{"formula": "amorphous InGaZnO4 of low density (5.24 g/cm³)", "case": "O atom (neighbours Zn at 1.83 Å (which has 3 O), Zn at 1.86 Å (4 O), Zn at 1.91 Å (4 O); 2.89 Å from the defect) at an O vacancy (charge +2; the missing O was bonded to 1 In, 1 Ga and 1 Zn; nearest metals Zn at 2.2 Å, Ga at 3.0 Å, Zn at 3.4 Å, In at 3.4 Å and Zn at 3.4 Å)", "xc": "r2SCAN with half a core hole", "remark": "such values missed their lab check; a learned potential made the glass; the structure isn't a minimum in HSE06; includes a lasting rearrangement of the glass", "shift of the onset of the O K-edge absorption (relative to the same atom without the defect) [eV]": -1.15, "shift of the centroid of the O K-edge absorption (relative to the same atom without the defect) [eV]": -0.16}